Simulation summary

formula  system  functional  remark  gallium-69 contact hyperfine constant [MHz]  anisotropic part (A∥ − a_iso)/2 of the ⁶⁹Ga hyperfine interaction [MHz]
GaAs  Ti_i defect, charge +1, spin 3/2, about Td symmetry, nucleus: Ga with 4 As at 2.45 to 2.46 Å, 6.21 Å from the atom with the most spin, mean of 12 alike  HSE06 hybrid DFT  the isotropic part lacks core polarization  2.48  0.11
GaN  Mn_Ga defect, charge +1, spin 3/2, about Cs symmetry, nucleus: Ga with 4 N at 1.93 to 1.95 Å, 3.23 Å from the atom with the most spin, mean of 2 alike  PBEsol on HSE06 geometries  the isotropic part lacks core polarization  26.9  2.00